First-principles data

Within DFT (r2SCAN), tetragonal Ba2Zn2PSbF2 (space group P4mm) (remark: doubtful) is found to have a lowest zone-center optical phonon frequency (negative if imaginary) of -64.44 cm^-1.